1. bare α-Al2O3(1-102) slab, etch step *AlF2 + HF(g) → *AlF2-F + H (on 1 O), where F is shared with Al (HF splitting its H-F bond; once the site has reacted with 2 HF), lateral cell size: 1.22 nm²: r2SCAN+rVV10 product Al-F bond length (new bond) 1.94 angstrom